Calculated properties

Q: What does HSE06 give for YMnFeO$_{5}$ (space group Pbam)?
A: The largest magnitude of the magnetisation integrated over one Fe-centred atomic sphere is 3.88 μ_B, the largest magnitude of the magnetisation integrated over one Mn-centred atomic sphere is 2.57 μ_B and the largest magnitude of the magnetisation integrated over one O-centred atomic sphere is 0.22 μ_B.

Task: estimate the HSE06 result for Li$_{2}$AgP$_{2}$O$_{7}$ (space group C2/c).
Answer: largest magnitude of the magnetisation integrated over one Ag-centred atomic sphere 0.54 μ_B